Crystal; Space group; System; Theory; Remark; Result
ferroelectric TaLiO₃; -; Ni-on-Ta substitution (NiTa), with the pure elements as reservoirs; rev-vdW-DF2 with HSE06 band edges; not checked against measurements; "energy of defect formation with the Fermi level at the gap centre 9.00 eV; ground-state defect charge for EF − EV = Eg/2 -2 e"
Al4Sb3As; P-43m; Mn on Al's site, an ordered alloy, with the pure elements as reservoirs; r²SCAN+rVV10 with HSE06 band edges; not checked against measurements; "energy of defect formation with the Fermi level at the gap centre 0.74 eV; ground-state defect charge for EF − EV = Eg/2 -1 e"
stibnite Sb₂S₃; -; Li-on-Sb substitution (LiSb), on the 4c site with 6 S neighbours at a mean 2.84 Å, with the pure elements as reservoirs; HSE06; "a lower state may be missing; not checked against measurements"; "energy of defect formation with the Fermi level at the gap centre -1.56 eV; ground-state defect charge for EF − EV = Eg/2 -2 e; defect formation energy ΔHD,q (q = 0, EF = EV) -0.84 eV; defect formation energy ΔHD,q (q = -2, EF = EV) 0.28 eV"
cubic BAs; F-43m; Er substituting for B, chemical potentials referenced to the elemental phases; r²SCAN with HSE06 band edges; "not converged with the cell's size; the guest's 4f shell is frozen; not checked against measurements"; "energy of defect formation with the Fermi level at the gap centre 3.78 eV; ground-state defect charge for EF − EV = Eg/2 0.00 e"
ordered AlSb₀.₁₂₅As₀.₈₇₅; F4̄3m, no. 216; Mn at an interstitial site (Mnᵢ), an ordered alloy, with the pure elements as reservoirs; r²SCAN with HSE06 band edges; "a lower state may be missing; not checked against measurements"; "energy of defect formation with the Fermi level at the gap centre 1.27 eV; ground-state defect charge for EF − EV = Eg/2 2 e"
macedonite (TiPbO₃); -; Ca-on-Ti substitution (CaTi), with the pure elements as reservoirs; HSE06; "a hybrid suits this metal reservoir poorly; not checked against measurements"; "energy of defect formation with the Fermi level at the gap centre 2.78 eV; ground-state defect charge for EF − EV = Eg/2 -2 e; defect formation energy ΔHD,q (q = 0, EF = EV) 5.26 eV; defect formation energy ΔHD,q (q = -2, EF = EV) 5.89 eV"
ordered Mg₀.₅Zn₀.₅Se; P4̄m2, no. 115; Ti-on-Zn substitution (TiZn), an ordered alloy, with the pure elements as reservoirs; r²SCAN+rVV10 with HSE06 band edges; not checked against measurements; "energy of defect formation with the Fermi level at the gap centre -0.27 eV; ground-state defect charge for EF − EV = Eg/2 1 e"
ordered Hf₀.₅Zr₀.₅O₂; Cmmm, no. 65; Cu-on-Hf substitution (CuHf), with the pure elements as reservoirs; r²SCAN with HSE06 band edges; not checked against measurements; "energy of defect formation with the Fermi level at the gap centre 9.45 eV; ground-state defect charge for EF − EV = Eg/2 -2 e"
GaAl3P4; P-43m; Nb on Ga's site, an ordered alloy, with the pure elements as reservoirs; HSE06; "a hybrid suits this metal reservoir poorly; not checked against measurements"; "energy of defect formation with the Fermi level at the gap centre 1.66 eV; ground-state defect charge for EF − EV = Eg/2 0.00 e; defect formation energy ΔHD,q (q = +2, EF = EV) 0.48 eV; defect formation energy ΔHD,q (q = +1, EF = EV) 0.75 eV; defect formation energy ΔHD,q (q = 0, EF = EV) 1.66 eV"
Si₂CN₄; Aea2, no. 41; Sn-on-Si substitution (SnSi), with the pure elements as reservoirs; rev-vdW-DF2 with HSE06 band edges; "not converged with the cell's size; not checked against measurements"; "energy of defect formation with the Fermi level at the gap centre 3.97 eV; ground-state defect charge for EF − EV = Eg/2 0.00 e"
ferroelectric NbLiO₃; -; Sr-on-Nb substitution (SrNb), with the pure elements as reservoirs; rev-vdW-DF2 with HSE06 band edges; "not converged with the cell's size; not checked against measurements"; "energy of defect formation with the Fermi level at the gap centre 4.95 eV; ground-state defect charge for EF − EV = Eg/2 -3 e"
rutile MgF₂; -; Ca-on-Mg substitution (CaMg), with the pure elements as reservoirs; rev-vdW-DF2 with HSE06 band edges; not checked against measurements; "energy of defect formation with the Fermi level at the gap centre -0.33 eV; ground-state defect charge for EF − EV = Eg/2 0.00 e"
rhombohedral Bi₂Te₃; R3̄m, no. 166; Gd-on-Bi substitution (GdBi), with the pure elements as reservoirs; rev-vdW-DF2 with HSE06 band edges; "the guest's 4f shell is frozen; not checked against measurements"; "energy of defect formation with the Fermi level at the gap centre -2.69 eV; ground-state defect charge for EF − EV = Eg/2 0.00 e"
ordered Mg₀.₅Zn₀.₅O; Pmc2₁, no. 26; Na at an interstitial site (Naᵢ), an ordered alloy, with the pure elements as reservoirs; HSE06; "a lower state may be missing; not checked against measurements"; "energy of defect formation with the Fermi level at the gap centre 0.45 eV; ground-state defect charge for EF − EV = Eg/2 1 e; defect formation energy ΔHD,q (q = +1, EF = EV) -1.49 eV"
Al₇BN₈; Cm, no. 8; Ni-on-Al substitution (NiAl), an ordered alloy, on the 4b site with 4 N neighbours at a mean 1.90 Å, with the pure elements as reservoirs; HSE06; "a hybrid suits this metal reservoir poorly; not checked against measurements"; "energy of defect formation with the Fermi level at the gap centre 3.70 eV; ground-state defect charge for EF − EV = Eg/2 -1 e; defect formation energy ΔHD,q (q = +3, EF = EV) 2.07 eV; defect formation energy ΔHD,q (q = +2, EF = EV) 2.33 eV; defect formation energy ΔHD,q (q = 0, EF = EV) 4.39 eV; defect formation energy ΔHD,q (q = -1, EF = EV) 6.22 eV"
ordered In₀.₅Al₀.₅P; P4̄m2, no. 115; Pt-on-In substitution (PtIn), with the pure elements as reservoirs; r²SCAN with HSE06 band edges; not checked against measurements; "energy of defect formation with the Fermi level at the gap centre 1.66 eV; ground-state defect charge for EF − EV = Eg/2 -1 e"